DFT results

SiMoN2 in P3m1, No. 156 by PET-OMat-S (machine-learned potential) => c44 109.2 GPa, Poisson's ratio νH in the Hill approximation 0.279, polycrystalline longitudinal elastic wave velocity vl 8.200 km/s, transverse elastic wave velocity in the polycrystal 4.542 km/s, Debye temperature derived from elastic moduli 686.6 K